Si₀.₅Ge₀.₅(100)-(2×1) with one F per dimer atom, etch step (*Ge)2GeF2 + HF(g) → (*Ge)GeF3 + *GeH (HF breaking the Ge-Ge back bond; once the site has reacted with 1 F2), 1.22 nm² surface cell / r2SCAN+rVV10 (remark: one random arrangement of the alloy) / d(Ge–F) of the new bond in the product 1.75 Å / d(Ge–H) of the new bond in the product 1.53 Å